Computed values

BEEF-vdW predicts that the (100) surface of W2Mo8Cr (C2/m) (15.3 Å film) has a work function Φ of 4.44 eV.

HISS predicts that SrCuPtGe2(100) surface (I-4m2, #119) (12.9 Å film) has a work function Φ of 3.74 eV.

LDA predicts that the (10-11) surface of Ni2CuSn4 (R-3m) (7.1 Å film) has a work function Φ of 4.41 eV.

r²SCAN predicts that Ag4Zn2Ga5(001) surface (C2/m, #12) (6.3 Å film) has a work function Φ of 4.39 eV.

PBEsol predicts that a film with its surfaces parallel to the (110) planes of YAlSi (about 7 Å thick (on the ordered crystal's own axes), with In for the outermost Al) has a work function Φ of 4.01 eV.

r²SCAN gives a film with its surfaces parallel to the (110) planes of BaVS3 (about 11 Å thick) (remark: doubtful) a work function Φ of 3.59 eV.

r²SCAN predicts that Ti7Mn2(110) surface (C2/m, #12) (11.5 Å film) has a work function Φ of 3.54 eV.

PBEsol gives Pd8AuSn6(0001) surface (R-3, #148) (10.9 Å film) a work function Φ of 4.53 eV.

HISS gives Hf3Al2(100) surface (P4_2/mnm, #136) (7.5 Å film) a work function Φ of 3.84 eV.

HSE06 predicts that the (100) surface of In3Se2 (Fdd2) (9.1 Å film) has a work function Φ of 4.37 eV.

HSE06 gives the (100) surface of NbRuNiAl (I-4m2) (4.0 Å film) a work function Φ of 3.87 eV.

r2SCAN+SOC predicts that NbW5Mo4(101) surface (P4/mmm, #123) (12.4 Å film) has a work function Φ of 3.92 eV.